DFT results

1. MgPtPd2 (No. 123), biaxially strained by -2% in the (001) plane: HSE12s computed E_gap 0.00 eV
2. In4P2AsSb (No. 82): r2SCAN meta-GGA computed E_gap 0.40 eV
3. GeSi5C5Sn (No. 156), biaxially strained by -0.8% in the (0001) plane: r2SCAN meta-GGA computed E_gap 0.00 eV
4. V3S2 (No. 139), at 3 GPa: BEEF-vdW computed E_gap 0.00 eV